First-principles data

Crystal & Case & Functional & Remark & Infrared intensity (per cell, field normal to the surface) [km/mol] \\
\hline
(101)-oriented alpha-cristobalite SiO$_{2}$ with 4.9 Q3 Si-OH surface sites per nm² & band of the bend of OH bonded to Si (mixed with the Si-O stretch of OH bonded to Si; motion of the slab's own bonds; the higher in wavenumber of 2 such; one mode per cell) at the reacting site before the step O-HfCl3* + O → O-HfOCl2* + Cl (earlier: HfCl4 binds at O-H and loses Cl as HCl), in-plane cell area of 1.6 nm² & rev-vdW-DF2 & not checked against measurements & 10 \\